Formula	Case	Functional	Remark	Monolayer thickness (from the uncoated surface's top atom to the molecules', not counting H) [Å]
bare AlN(10-10) surface	ordered monolayer of the sulfonic acid C6H6O3S (R-SO3H → RSO3* + H*, R = phenyl, H* on a surface anion), Γ = 4.32 molecules nm⁻², 2/cell	rev-vdW-DF2	this kind of calculation missed its lab check	6.8